Relaxed structures from a DFT study of Ru(EtCp)2 adsorbed on hydroxylated β-Ga2O3(010), with 5.8 terminal OH and 5.8 bridging OH per nm²

They can include metastable forms and reference structures, such as a clean host or a free molecule. Learned potentials proposed many of the starting structures, and made any amorphous part.

A slab (C14Ga48H50O88Ru), relaxed in r2SCAN+rVV10 with the first 64 atoms held:
201
Lattice="11.595 0 0 -2.9132 11.8541 0 0 0 36" pbc="T T F"
H 0.086 2.013 5
H 5.877 2.017 5.003
H 3.481 5.823 5.08
H 9.279 5.826 5.08
H 0.776 6.104 5.14
H 6.575 6.106 5.142
H 3.143 9.469 5.338
H 8.938 9.467 5.337
O 2.661 6.245 5.365
O 8.458 6.245 5.366
O -0.102 5.953 5.536
O 5.697 5.956 5.538
O 2.764 10.25 5.752
O 8.56 10.249 5.751
O -0.211 1.915 5.909
O 5.583 1.913 5.912
H -0.789 7.461 6.334
H 5.008 7.463 6.335
H 4.661 0.448 6.402
H 10.461 0.448 6.402
H -1.98 11.414 6.382
H 3.818 11.414 6.382
H 4.384 3.201 6.571
H 10.173 3.206 6.567
Ga 0.117 4.928 7.009
Ga 5.914 4.929 7.009
Ga 2.827 6.977 6.999
Ga 8.624 6.977 7
O 1.466 0.061 7.066
O 7.263 0.061 7.067
O -1.32 7.886 7.054
O 4.476 7.888 7.054
O 1.3 11.826 7.138
O 7.098 11.827 7.137
O 1.547 3.789 7.156
O 7.344 3.789 7.156
O 4.306 3.982 7.152
O 10.102 3.982 7.155
O 1.374 8.075 7.207
O 7.172 8.075 7.207
Ga 1.709 9.922 7.244
Ga 7.506 9.922 7.244
Ga 1.116 1.959 7.26
Ga 6.912 1.959 7.261
Ga 2.921 4.041 8.534
Ga 8.717 4.042 8.535
Ga 4.236 1.048 8.644
Ga 10.034 1.049 8.644
O 2.686 2.036 8.598
O 8.483 2.036 8.598
O 0.06 5.902 8.586
O 5.857 5.903 8.587
O 2.857 5.961 8.554
O 8.654 5.961 8.554
Ga -0.029 7.827 8.558
Ga 5.768 7.827 8.558
O 0.17 9.835 8.603
O 5.967 9.835 8.604
Ga -1.381 10.825 8.586
Ga 4.416 10.825 8.587
O 2.834 9.941 8.747
O 8.632 9.941 8.747
O 0.025 1.931 8.768
O 5.823 1.93 8.769
O 9.947 3.983 10.049
O -1.292 7.885 10.038
O 4.506 7.877 10.038
O 1.542 3.846 10.137
O 7.338 3.852 10.133
O 4.153 3.98 10.052
Ga -0.033 4.839 10.071
Ga 5.762 4.848 10.084
Ga 2.897 7.004 10.066
Ga 8.698 7.006 10.069
O 1.33 8.016 10.138
O 7.128 8.011 10.14
O 4.277 0.048 10.187
O 10.071 0.048 10.188
Ga 1.327 1.872 10.222
Ga 7.126 1.875 10.215
Ga 1.546 9.992 10.21
Ga 7.347 9.992 10.213
O -1.403 11.816 10.156
O 4.394 11.818 10.153
Ga 2.994 4.038 11.574
Ga 8.781 4.054 11.565
O 0.048 5.906 11.572
O 5.841 5.895 11.601
O 2.812 5.954 11.576
O 8.612 5.97 11.589
Ga -0.131 7.824 11.566
Ga 5.674 7.812 11.563
O 0.087 9.81 11.645
O 5.893 9.796 11.644
Ga 4.353 1.062 11.728
Ga 10.152 1.064 11.731
O 0.175 1.915 11.748
O 5.963 1.935 11.744
O 2.778 2.058 11.66
O 8.573 2.063 11.652
O 2.703 9.946 11.744
O 8.503 9.936 11.748
Ga -1.484 10.816 11.712
Ga 4.323 10.804 11.698
O 4.287 3.995 13.028
O 10.085 4.007 12.999
O -1.427 7.863 13.017
O 4.37 7.872 12.991
Ga 0.078 4.891 13.09
Ga 5.867 4.892 13.141
Ga 2.788 6.976 13.099
Ga 8.59 6.961 13.134
O 1.234 7.966 13.145
O 10.068 0.024 13.248
Ga 7.225 1.911 13.222
O 1.626 3.894 13.181
O 7.436 3.923 13.171
O 7.03 7.942 13.181
Ga 1.433 9.962 13.224
Ga 7.238 9.953 13.236
O 4.378 11.831 13.234
O 4.285 0.038 13.258
Ga 1.425 1.894 13.265
O -1.423 11.826 13.264
Ga 3.185 4.015 14.55
Ga 9.014 3.99 14.535
Ga -0.316 7.857 14.53
Ga 5.451 7.854 14.526
O 2.831 2.163 14.631
O 8.596 2.153 14.61
O 2.8 5.91 14.608
O 0.09 5.976 14.595
O 0.044 9.698 14.594
O 5.827 9.703 14.595
O 0.062 1.928 14.671
O 5.905 1.99 14.722
O 8.656 5.888 14.669
O 5.838 5.96 14.674
O 8.537 9.904 14.749
Ga 10.028 1.022 14.809
Ga 4.268 1.051 14.81
O 2.737 9.907 14.764
Ga -1.402 10.809 14.812
Ga 4.393 10.822 14.782
H -0.065 2.751 15.195
H -0.333 5.457 15.323
H 3.293 6.413 15.319
H 9.182 6.408 15.347
H 5.287 5.486 15.365
H 6.478 1.688 15.454
H 7.997 10.303 15.472
H 2.189 10.36 15.451
O 10.441 4 15.787
O 4.25 7.645 15.936
O 4.222 4.367 16.043
O -1.384 7.534 16.025
H 3.655 8.403 15.991
H 6.998 4.586 16.214
O 4.455 0.025 16.296
O 4.411 11.806 16.307
O 7.273 11.844 16.283
H -1.817 8.312 16.389
O -1.203 11.528 16.449
H 4.598 3.637 16.54
H 0.946 0.2 16.712
H 10.133 3.966 16.701
H 0.65 11.724 16.662
H 6.403 11.738 16.7
H 3.553 11.733 16.752
C 7.467 4.229 17.12
H 7.523 7.651 17.29
H 6.092 8.681 17.389
H 9.023 5.803 17.535
H 6.333 2.346 17.612
H 7.684 9.38 17.687
C 8.522 4.895 17.838
C 7.07 8.488 17.833
C 7.093 3.07 17.871
H 4.773 6.682 17.894
C 5.131 6.324 18.849
C 7.914 3.017 19.036
C 8.809 4.135 19.023
Ru 6.746 4.871 19.054
H 3.85 4.527 19.206
H -0.937 6.258 19.17
C 6.946 8.161 19.318
C 4.645 5.175 19.544
C 6.187 6.906 19.622
H -0.811 3.807 19.715
H 7.88 2.255 19.8
H 7.94 8.088 19.768
H 6.447 8.998 19.823
C 9.905 4.396 20.008
C -1.295 5.863 20.123
H 9.444 6.463 20.433
C 5.395 5.035 20.752
C 6.345 6.102 20.799
H -0.497 5.994 20.855
H 9.597 4.011 20.984
H 5.265 4.266 21.498
H 7.058 6.283 21.59

The free adsorbate (C14H18Ru), relaxed in r2SCAN+rVV10:
33
C14H18Ru
Ru -0.164 -1.139 -0.261
C 0.991 -0.71 -2.057
C 1.548 0.028 -0.962
C 1.725 1.512 -0.873
C 0.766 2.301 -1.754
C 1.986 -0.931 0.008
C 1.704 -2.242 -0.484
C 1.086 -2.104 -1.763
H 0.567 -0.285 -2.954
H 1.612 1.819 0.171
H 2.757 1.76 -1.15
H 0.949 2.107 -2.812
H 0.879 3.374 -1.592
H -0.269 2.025 -1.54
H 2.46 -0.697 0.95
H 1.92 -3.171 0.021
H 0.751 -2.91 -2.397
C -1.269 -1.219 1.615
C -1.537 0.034 0.974
C -1.302 1.401 1.537
C -0.226 1.449 2.615
C -2.156 -0.263 -0.283
C -2.271 -1.681 -0.414
C -1.72 -2.273 0.762
H -0.803 -1.348 2.579
H -1.043 2.08 0.72
H -2.246 1.777 1.953
H 0.706 1.018 2.246
H -0.527 0.884 3.499
H -0.034 2.475 2.929
H -2.49 0.468 -1.005
H -2.698 -2.21 -1.252
H -1.655 -3.329 0.971
